DFT results

With DFT-r2SCAN, we obtain for KLiTmF5 in P21/c a rms displacement along one axis at 0 K (K) of 0.057 Å, a rms displacement along one axis at 0 K (Li) of 0.083 Å, a rms displacement along one axis at 0 K (Tm) of 0.031 Å and a rms displacement along one axis at 0 K (F) of 0.063 Å.
Calculations on CeSr2O4 in Pbam with DFT-r2SCAN yield a rms displacement along one axis at 0 K (Sr) of 0.039 Å, a rms displacement along one axis at 0 K (Ce) of 0.031 Å and a rms displacement along one axis at 0 K (O) of 0.060 Å.
With r2SCAN+rVV10, we obtain for Sc2TeSe2 in Immm a rms displacement along one axis at 0 K (Sc) of 0.049 Å, a rms displacement along one axis at 0 K (Te) of 0.045 Å and a rms displacement along one axis at 0 K (Se) of 0.042 Å.
Calculations on ZnO in F-43m with DFT-r2SCAN yield a rms displacement along one axis at 0 K (Zn) of 0.043 Å and a rms displacement along one axis at 0 K (O) of 0.054 Å.